Computed values

Crystal & Symmetry & Case & Theory & Remark & Result \\
\hline
reaction 3 Al(CH3CH(CH2)CH3)3(g) + RhF6(g) → RhAl(s) + 2 AlF3(g) + 9 CH3C(CH2)CH3(g) + 9/2 H2(g) & - & - & ωB97M(2) with measured sublimation enthalpies and rev-vdW-DF2's formation energy of the solid & the same calculation in ωB97M-V missed its lab check & ΔH$_{rxn}$(298 K) -13.36 eV \\
cubic iridium (Ir) & Fm$\bar{3}$m, no. 225 & free-standing (100) nanofilm (thickness 0.77 nm), 4 atomic layers, with 6.7 F atoms/nm² adsorbed in an ordered layer on the top face & DFT-r2SCAN & not checked against measurements & surface binding energy per adsorbed F atom with respect to ½ F$_{2}$ (negative if favourable, not ZPE-corrected) -2.89 eV \\
monoclinic Al1 Au1 & P2$_{1}$/m, no. 11 & vacancies created by randomly removing Au atoms, 6.0 per 100 lattice sites, or 12% of the Au sites & LDA on PBEsol geometries & the perfect host distorts too; a cell changed shape, which a film might not allow & density of states at the Fermi level 0.25 states/(eV atom) \\
electron-induced loss of a singly charged fluorine cation from gas-phase SiOF$_{2}$ leaving neutral SiOF and 2 free electrons & - & - & ωB97M-V//ωB97X-D3(BJ) & not checked against measurements & 0 K thermochemical threshold energy 23.59 eV \\
a-Al$_{2}$O$_{3}$/a-InGaZnO$_{4}$ interface with a nearby oxygen vacancy & - & 6.4 Å into the amorphous InGaZnO4 from interface 1, at a site bonded to 2 In + 2 Zn & HISS & one site in one model; a metastable level in HSE06; the glass itself may hold the carrier; the same calculation in HSE06 missed its lab check & ε(+1/0) − E$_{VBM}$, a-InGaZnO$_{4}$ 2.87 eV \\
cubic tungsten (W) & Im$\bar{3}$m, no. 229 & native W interstitial, W-W dumbbell on W's site, oriented about ⟨1-22⟩ & r2SCAN + dilute-defect thermodynamics with r2SCAN vibrations & not checked against measurements & lg c$_{d}$ at thermal equilibrium, 400 °C, c$_{d}$ per lattice site -74.2 \\
amorphous InGaZnO$_{4}$ quenched at 270 K/ps & - & Zn atom (bonded to 5 O at 1.92 to 2.10 Å), defect-free, quenched sample 5 & DFT-r2SCAN & such values missed their lab check; a learned potential made the glass & ⁶⁷Zn quadrupolar coupling constant C_Q 23.0 MHz; EFG asymmetry parameter η 0.43 \\
HF adsorbed on Ge(110), with one H on each top Ge atom & - & coverage 0.74 per nm², intact & HSE06-D3//r2SCAN+rVV10 & not checked against measurements & adsorption energy (negative if bound) -0.14 eV \\
methyl-terminated amorphous SiO$_{2}$ with residual OH (2.8 Si-CH$_{3}$ and 1.4 OH per nm²), a model of SiOCH & - & reaction O-H* + RuCpEt(CO)2 → O-Ru(C5H5)(CO)2* + C2H6 (RuCpEt(CO)2 = dicarbonyl(cyclopentadienyl)(ethyl)ruthenium), 1.45 nm² cell, gas at 10 Pa & transition-state theory on rev-vdW-DF2//r2SCAN+rVV10 & this method missed its lab check on sticking probabilities; a lower path may exist; one patch of a glass that a learned potential made; the slab may have a lower form; with estimated vibrations & log10 of the rate constant from the adsorbed state in s⁻¹ at 250 °C -0.9 \\
one HCl molecule on free-standing monolayer h-BN with a ten-atom hole (two fused rings) whose 8 rim atoms each carry one H & - & the relaxed defect's two sides differ, and one is called the upper & r2SCAN+rVV10 & - & ΔE$_{ZPE}$ from the free gas to the transition state for permeation 0.043 eV \\
interstitial Ru atom in amorphous hydrogenated silicon nitride, a-SiN:H, containing 20 at.% H & - & mean over cells' lowest sites & r2SCAN+rVV10 on r2SCAN geometries & not checked against measurements; the glass is a bond-switching model; charge or spin leaves the guest in some cells; an electronic state is unsure; the guest binds to a flaw of the glass in some cells; inside a band & (+4/+3) transition level above the valence band -0.97 eV; (+3/+2) triple donor level above the valence band -0.40 eV \\
aqueous [SiF5(OH)]²⁻ & - & octahedral, singlet & B3LYP-D4/C-PCM with no outer waters & - & bond distance d(O–H) for the H with the most positive atomic charge 0.965 angstrom; zero-point energy 69.5 kJ mol⁻¹; coordination number of silicon 6 \\
polar orthorhombic (Pca21) ZrO2 with Be on 9.38% of the cation sites and compensating vacancies on 4.69% of the O sites & - & stress-free, one quasi-random Zr29Be3O61 cell & DFT (LDA) & not checked against measurements; the polar phase is strongly distorted; a more distorted form of the stress-free polar phase is lower & mean electronic dielectric constant 5.19 \\
O vacancy near the interface of SiO2 on the polar faces of 4H-SiC (model 3) & - & 1.7 Å into the amorphous SiO2 from interface 2, the C face, (000-1), of 4H-SiC against SiO2, at a site bonded to 2 Si & TASK & one site in one model; shallow levels aren't counted & energetically favored charge state across the whole 4H-SiC bandgap 0.00 e \\
amorphous 2:1:1 indium-gallium-zinc oxide & - & O atom (bonded to 2 In and 1 Ga; 2.76 Å from the defect) at interstitial H (charge -1; as H on metal; nearest metals Zn at 1.7 Å, In at 2.0 Å, Ga at 2.7 Å, In at 3.2 Å and In at 3.3 Å) & HSE06 on r2SCAN geometries & such values missed their lab check; a learned potential made the glass; usually not the lowest form at this charge & ¹⁷O C_Q 5.03 MHz \\
CH$_{3}$C/Mo$_{3}$Si(110) (Si-terminated) & - & - & r2SCAN+rVV10//rev-vdW-DF2 & the same calculation in rev-vdW-DF2 missed its lab check & energy of formation from CH$_{4}$(g) and H$_{2}$(g) 2.08 eV \\
SiCl2I2 adsorbed on Si-terminated NbSi2(10-12) & - & - & optB88-vdW//rev-vdW-DF2 & the same calculation in rev-vdW-DF2 missed its lab check & adsorption energy E$_{ads}$ (negative = bound) -0.75 eV; formation energy (gas-phase reference states: HCl, SiH$_{4}$, HI, H$_{2}$) -3.70 eV \\
outward fluorine transport at the TiSi$_{2}$(111) surface (C54 phase, Si termination) & - & axes a < b < c, the most weakly bound atom of an adsorbed layer of 4.4 F atoms/nm² (3 per cell), with the others left on the surface, from its most stable site 2.15 to 4.3 Å deep to that up to 2.15 Å deep & RPBE on rescaled rev-vdW-DF2 geometries & not checked against measurements; the clean surface is partly reconstructed; a lower route may have been missed & overall ΔE‡ (no ZPE correction) 0.32 eV \\
gas-phase reaction AlCl(NMe2)2 → Al(NMe2)2 + Cl & - & - & a collision-limit estimate on r2SCAN-D4//PBE0-D3(BJ) & not checked against measurements & upper limit of log10 k∞ (k∞ in s⁻¹) at 200 °C -37.9; upper limit of log10 k∞ (k∞ in s⁻¹) at 300 °C -28.3; upper limit of log10 k∞ (k∞ in s⁻¹) at 400 °C -21.6 \\
electron-induced loss of a singly charged fluorine cation from gas-phase GeHFCl$_{2}$ leaving neutral GeHCl$_{2}$ and 2 free electrons & - & - & r2SCAN-D4//ωB97X-D3(BJ) & not checked against measurements & 0 K thermochemical threshold energy 22.71 eV \\
neon–titanium neutral-atom pair in isolation & - & lowest electronic state found, relative to the separate atoms & scalar-relativistic Hartree-Fock & not checked against measurements & interatomic potential energy U(r) at r = 1.5 Å 6.324 eV; interatomic potential energy U(r) at r = 1.6 Å 4.207 eV; interatomic potential energy U(r) at r = 1.8 Å 2.037 eV; interatomic potential energy U(r) at r = 2 Å 1.159 eV; interatomic potential energy U(r) at r = 2.2 Å 0.759 eV; interatomic potential energy U(r) at r = 2.4 Å 0.535 eV \\
reaction BC* → B* + C* on Al-terminated θ-CuAl2(001) & - & - & r2SCAN+rVV10//rev-vdW-DF2 & the same calculation in rev-vdW-DF2 missed its lab check; the saddle has no imaginary mode on a rigid slab; the barrier may be too low, as DFT didn't follow the whole path & reaction barrier measured from the adsorbed reactant 1.88 eV \\
Ru & P63/mmc & jump of one solute Zr atom into a neighboring Ru vacancy, 2.7 Å jump with fractional vector 1, 1, 0 & DFT-r2SCAN & not checked against measurements & energy barrier E$_{b}$ 0.90 eV \\
amorphous 1:3:2 indium-gallium-zinc oxide & - & Ga atom (neighbours O at 1.83, 1.83, 1.83 and 1.89 Å; nearest metal Zn at 2.82 Å; 3.97 Å from the defect) at interstitial H (charge +1; as a hydroxyl; nearest metals Zn at 2.2 Å, Zn at 2.4 Å, Ga at 2.4 Å, Zn at 2.5 Å and Zn at 2.5 Å) & DFT-r2SCAN & not checked against measurements; a learned potential made the glass; without the cell's charged background, about 0.2 eV higher per unit of positive charge; with the core hole its sign may differ & initial-state Ga 1s core-level shift (CLS) from the mean Ga binding energy in the defect-free film 0.12 eV; initial-state Ga 1s core-level binding energy shift relative to the same atom in the defect-free structure 0.55 eV \\